Compound; Case; Functional; e²qQ/h for ²⁵Mg [MHz]; Voronoi spin population of the atom [electrons]; s-projected spin magnetization within the atom's PAW sphere [electrons]; p-projected spin magnetization within the atom's PAW sphere [electrons]; d-orbital spin population in the atom's PAW sphere [electrons]
MgO; substitutional Au impurity at the Mg site (Au_Mg), charge +2, spin 1/2, about D4h symmetry, nucleus: Mg with 6 O at 2.04 to 2.11 Å, 4.29 Å from the atom with the most spin, mean of 2 alike; HSE; -0.76; 0.011; 0.001; 0.003; 0.002